DFT results

According to DFT-PBEsol, Cd₄SnSe₅ (space group #139) has a bulk modulus B0 of 67 GPa. According to DFT-PBEsol, SrScAlTeSe3 (space group Aem2) has a bulk modulus B0 of 31 GPa.